Simulation summary

At the DFT-PBEsol level, the band of the symmetric C-H stretch of CH3 bonded to Si (5 modes per cell) at the reacting site after the step O-H* + SiMe3(NMe2) → O-SiMe3* + HNMe2 on trimethylsilylated α-cristobalite SiO2(101) (2.4 OSiMe3/nm², 2.4 OH/nm²) (computational cell 1.6 nm² in area) (remark: not checked against measurements; one of several forms of this termination; the product may have lower forms) shows an infrared band strength per cell for out-of-plane polarisation of 6.4 km/mol.

According to rev-vdW-DF2//r²SCAN+rVV10, the reaction Ge2H5* + H* → GeH2* + GeH4(g) (elimination from an adsorbed fragment; the group's GeH3 leaves with the other site's H, and its Ge atom bonds to that site) at the two atoms of one dimer (Si-Ge2H5 and Si-H) on otherwise H-covered Si(001)-2×1 (2.36 nm² cell) (remark: not checked against measurements; a higher saddle may lie on the way; other bonds change too; the saddle covers only part of the step) has a reverse barrier from the adsorbed products of 1.06 eV.

At the harmonic transition-state theory on r²SCAN+rVV10//rev-vdW-DF2 level, the elementary step Zn(C2H5)2* → Zn(C2H5)* + C2H5* on Mo(110) in the presence of 3.6 preadsorbed C2H5 per nm² (slab area 1.12 × 10⁻¹⁴ cm² per cell) (remark: the same calculation in rev-vdW-DF2 missed its lab check on clean surfaces' barriers; the layer rearranges into a higher form than its reference, and a lower one may exist; may be too fast, as any rise to the separated fragments isn't counted) shows a log10 of the unblocked reaction probability per gas-surface encounter at 300 °C (no blocking by the layer) of 0.0.

According to DFT-r2SCAN, germanium at the coincidence-lattice interface of molybdenum (110) with the nitrogen-terminated (111) face of TiN (solute coverage 1 atom per 0.98 nm², 14:13 coincidence cell, 0.8° rotation, TiN strained 0.2% and -2.7%) (remark: not checked against measurements; an idealized interface, with no sites tried inside the TiN) has a ΔE_seg for the most stable segregation site, bulk Mo substitutional reference (negative = attractive) of -0.33 eV.